- ordered Hf0.25Ti0.75TaSi [Amm2, No. 38]: MACE-MPA-0 (machine-learned potential) bulk modulus 180 GPa
- barium vanadium oxide BaV2O6 [C2/m, No. 12], P-on-O substitution (P_O) (site 2 of 3), 1 in every 36 substituted: hybrid DFT (HSE06) calculated widest DOS gap near the Fermi level EF 2.059 eV, calculated HOMO-LUMO gap 2.059 eV, total magnetic moment per cell 1 μB, max. atomic spin moment ms 0.526 μB
- ordered Mg0.8Zn0.2In [P-1, No. 2], neutral Mg self-interstitial (Mg_i), 30 atoms per supercell, pure elements as reference: DFT (r2SCAN) (remark: doubtful: a label or description may not fit the structure that was computed) formation energy E_f 0.44 eV
- LaPtGa2Al intermetallic [Imm2, No. 44], (100) surface, 8.5-Å-thick slab: r2SCAN+SOC (remark: doubtful) average DOS within approximately ±0.2 eV of the Fermi level 0.575 states/eV per atom
- zirconium cobalt germanide Zr3CoGe2 [Pnma, No. 62], (100) surface, 5.3-Å-thick slab: DFT (r2SCAN) E_vac − EF 4.02 eV
- MnFe8 intermetallic [I4/mmm, No. 139], (100) surface, 8.4-Å-thick slab: hybrid DFT (HSE06) average DOS within approximately ±0.2 eV of the Fermi level 0.424 states/eV per atom, spin polarization around the Fermi energy -48.71 %, max. atomic spin moment ms 3.345 μB
- In6GaPAs6 [P1, No. 1], neutral In vacancy (V_In) (site 4 of 6), cell size N_atoms = 42: DFT (r2SCAN) (remark: doubtful: the moment doesn't fit the electron count, so bands are partly filled on this k-mesh) total magnetic moment per cell 1.33 μB, max. atomic spin moment ms 0.505 μB
- RbCd4P2As [R-3m, No. 166], neutral H in an interstitial position (H_i), 32 atoms per supercell, pure elements as reference: BEEF-vdW (remark: doubtful: it includes the strain energy of another functional's geometry) formation energy E_f 0.82 eV
- francium manganese bromide FrMnBr3 [P6_3/mmc, No. 194]: DFT (PBEsol) (remark: not the ground state) CBM effective mass 1.37 m_0
- strontium rhodium silver antimonide Sr2Rh3AgSb4 [P-4m2, No. 115], neutral Rh vacancy (V_Rh) (4-fold site), 30 atoms per supercell, pure elements as reference: DFT (r2SCAN) formation energy E_f 0.29 eV
- GdBiO3 [Cm], neutral O vacancy (site 4 of 4), 30-atom cell: DFT (PBEsol) average displacement of first-nearest-neighbor atoms away from the defect site 0.013 Å, maximum atomic displacement in the host lattice 0.339 Å
- wolframite-type MgMoO4 [P2/c, No. 13], Si-on-Mg substitution (Si_Mg), x_Si = 25%: DFT (PBEsol) (remark: doubtful: the cells may be in different spin or electronic states, so their differences needn't come from the stated change) total magnetic moment per cell 0.003 μB, max. atomic spin moment ms 0.295 μB
- CaAlSiH(11-20) surface [P3m1, No. 156], 6.2-Å-thick slab: r2SCAN+rVV10 valence band maximum below the vacuum level 4.39 eV
- titanium sulfide TiS3 [P2_1/m, No. 11], Rh-on-S substitution (Rh_S) (site 2 of 3), 1 in every 24 substituted: optB88-vdW (remark: doubtful: it includes the strain energy of another functional's geometry) substitution energy E_sub 1.92 eV
- RuRhAl2 [Fm-3m]: DFT (r2SCAN) formation energy -1.00 eV atom⁻¹
- barium yttrium tin oxide Ba2YSnO6 [Fm-3m, No. 225], C-on-O substitution (C_O), x_C = 16.7%: DFT (r2SCAN) average DOS within approximately ±0.4 eV of the Fermi level 0.430 states/eV per atom
- Fe3Al intermetallic [P4/mmm, No. 123], Ru-on-Fe substitution (Ru_Fe) (next to 2 Al and 12 Fe), 1 in every 24 substituted: DFT (PBEsol) substitution energy E_sub 0.72 eV
- Sn3SiS4Te4 [P1]: r2SCAN+D3(BJ) strong-absorption onset (α = 10 μm⁻¹) 2.010 eV, reflectivity at 589 nm 29.23 %, real part of the complex refractive index at 589 nm 3.254, extinction coefficient k at 589 nm 0.542, real part of the complex refractive index at 193 nm 1.771, extinction coefficient k at 193 nm 1.905
- strontium ruthenium manganese oxide Sr4RuMnO8 [Cmmm, No. 65], N-on-O substitution (N_O) (next to 1 Mn), 1 in every 16 substituted: DFT (r2SCAN) (remark: not the ground state; doubtful) average DOS within approximately ±0.4 eV of the Fermi level 0.145 states/eV per atom, spin polarization around the Fermi energy -24.15 %, total magnetic moment per cell 11.66 μB, max. atomic spin moment ms 2.748 μB
- Nb2V3Fe intermetallic [P6_3/mmc, No. 194]: DFT (PBEsol) (remark: without LO-TO splitting) highest optical phonon frequency at Γ 406 cm^-1
- ordered Hf0.25Zr0.75Sb0.5P0.5 [P3m1, No. 156], S-on-P substitution (S_P) (next to 3 Hf and 3 Zr), 1 in every 8 substituted: PET-OMAD-S (machine-learned potential) substitution energy E_sub -0.09 eV
- Ta2Te2Se [Pm, No. 6]: DFT (r2SCAN) formation energy -0.51 eV atom⁻¹
- ScAlO3, (010) film, about 8 Å thick (on the ordered crystal's own axes), with Y for the outermost Sc: hybrid DFT (HSE06) valence band maximum below the vacuum level 5.73 eV
- Ti2CrIr [Fm-3m], V substituting for Cr, 25% V: WC average DOS within approximately ±0.4 eV of the Fermi level 0.962 states/eV per atom, spin polarization around the Fermi energy -34.77 %, total magnetic moment per cell 3.265 μB, max. atomic spin moment ms 1.292 μB
- Sc3Ga intermetallic [P6_3/mmc, No. 194], (0001) surface, 9.8-Å-thick slab: MS0 E_vac − EF 3.74 eV
- KMnCl3 [I4/mcm], Br substituting for Cl (2-fold site), 1 in 24: hybrid DFT (HSE06) substitution energy E_sub 0.43 eV
- hafnium tin platinum sulfide HfSnPtS6 [P312, No. 149], two-dimensional crystal, layer count 4: HISS (remark: doubtful: the cell may not be fully relaxed) calculated band-gap energy 2.68 eV
- SrMgPd2Ga intermetallic [I-4m2, No. 119], neutral Pd antisite on the Ga site (Pd_Ga), cell size N_atoms = 25: DFT (PBEsol) average DOS within approximately ±0.4 eV of the Fermi level 0.427 states/eV per atom
- SrCoGe2O6 [C2/c], (001) surface, 10.5 Å film: hybrid DFT (HSE06) average nearest-neighbor distance ⟨dNN⟩ 1.838 Å, extent of the slab's atomic coordinates along the surface normal 9.352 Å, shortest nearest-neighbor distance 1.716 Å
- Ca2Mg3Au2Ga intermetallic [Cm, No. 8], (010) surface, 8.7-Å-thick slab: DFT (PBEsol) E_surf 0.95 J/m2
- WMo2Se4Te2, Bi-on-Se substitution (Bi_Se) (site 2 of 4) in a sheet, 1 in every 12 substituted: HSE12 (remark: doubtful) valence band maximum below the vacuum level 5.87 eV
- MnFe2Ni3 intermetallic [Amm2, No. 38], (010) surface, 3.4-Å-thick slab: DFT (LDA) (remark: doubtful: it includes the strain energy of another functional's geometry) E_surf 3.07 J/m2